First-principles data

| formula | system | theory | Ag height above the topmost atoms of the clean surface [Å] | off-site relaxation distance of silver [Å] | shortest d(Ag–Si) [Å] | shortest d(Ag–Ti) [Å] | net charge on silver (Bader partitioning) [e] | maximum displacement of the host atoms [Å] |
|---|---|---|---|---|---|---|---|---|
| Ag_Si defect 0.7 Å beneath the Si/Ti-terminated (210) surface of TiSi | axes b < c < a | rev-vdW-DF2 | -0.59 | 0.09 | 2.46 | 2.58 | -1.12 | 0.11 |